orthorhombic ordered SrMg0.25Zn0.75 in Pmm2 | DFT-r2SCAN | mean Bader basin volume (Sr): 25.6 Å³ | mean Bader basin volume (Mg): 36.2 Å³ | mean Bader basin volume (Zn): 42.8 Å³
K3NaVCl6 in R-3c | r2SCAN+U+rVV10 | field gradient Vzz (K): -0.87 ×10²¹ V/m² | field gradient's asymmetry (K): 0.70 | quadrupole coupling size (K): 1.27 MHz | highest NQR line (K): 0.684 MHz | field gradient Vzz (Na): -0.59 ×10²¹ V/m² | field gradient's asymmetry (Na): 0.00